When polar o-ZrO₂ co-doped on the cation sublattice with Y (6.25%) and V (6.25%) (no applied stress, one SQS realization with cell contents Zr₂₈Y₂V₂O₆₄) is calculated with LDA (remark: not checked against measurements; uncertain, as one strain is very soft), the Hill bulk modulus is 198 GPa and the Hill shear modulus is 89 GPa.

When polar orthorhombic (Pca21) HfO2 with Mg on 3.12% of the cation sites and Mo on 3.12% of the cation sites (stress-free, one quasi-random Hf30MgMoO64 cell) is calculated with HSE06 (remark: not checked against measurements), the Hill bulk modulus is 189 GPa and the Hill shear modulus is 109 GPa.

We ran r2SCAN on polar o-Hf₀.₅Zr₀.₅O₂ co-doped on the cation sublattice with Sc (12.5%) and Mo (6.25%) (no applied stress, one SQS realization with cell contents Hf₁₃Zr₁₃Sc₄Mo₂O₆₄) (remark: not checked against measurements) and found that its Hill bulk modulus is 173 GPa and its Hill shear modulus is 96 GPa.

When polar o-ZrO₂ co-doped on the cation sublattice with Ge (3.12%) and Sn (3.12%) (no applied stress, one SQS realization with cell contents Zr₃₀GeSnO₆₄) is calculated with PBEsol (remark: not checked against measurements), the Hill bulk modulus is 189 GPa and the Hill shear modulus is 96 GPa.

We ran HSE06 on V- and N-doped o-HfO₂ (Pca2₁), V on 12.5% of cation sites and N on 6.25% of anion sites (no applied stress, one SQS realization with cell contents Hf₂₈V₄O₆₀N₄) (remark: not checked against measurements) and found that its Hill bulk modulus is 148 GPa and its Hill shear modulus is 76 GPa.